DFT results

Task: estimate the r2SCAN+rVV10//rev-vdW-DF2 result for the reaction Cu(acac)2(g) → Cu(s) + 15/8 CH3CCH(g) + 2 CH2CO(g) + 3/8 CO2(g) + 5/4 H2O(g) (acac: acetylacetonate) (remark: this method missed its lab check, putting depositions too far uphill).
Answer: electronic reaction energy 6.33 eV, reaction free energy with each gas at 1 bar (200 °C) 2.32 eV, reaction free energy with each gas at 1 bar (300 °C) 1.58 eV and reaction free energy with each gas at 1 bar (400 °C) 0.84 eV